First-principles data

Task: estimate the r2SCAN + harmonic transition-state theory result for oxygen diffusing interstitially in cubic TiC (Fm-3m) (ground state O on a C site with the C atom pushed out, 1 bar O2, dilute limit, no compound formation) (remark: not checked against measurements; a lower path may have been missed; beyond the dilute limit, so only a formal value).
Answer: log10 permeability in atoms/(m·s) at 100 °C -25.5, log10 permeability in atoms/(m·s) at 400 °C -6.4 and log10 permeability in atoms/(m·s) at 800 °C 2.5